DFT results

formula  theory  remark  minimum adsorbate–surface Al–Cu distance [angstrom]  minimum Al-Al bond length between adsorbate and surface [angstrom]  minimum adsorbate–surface I–Al distance [angstrom]  aluminum–carbon bond length in the adsorbate [angstrom]  r(C–C) within the adsorbate [angstrom]  r_max(Al–I), adsorbate-internal bonds [angstrom]
Al(C2H5)I2 on Al/Cu-terminated θ-CuAl2(101)  rev-vdW-DF2  some starts fell apart, so it may be short-lived  2.36  3.16  2.69  1.98  1.53  2.96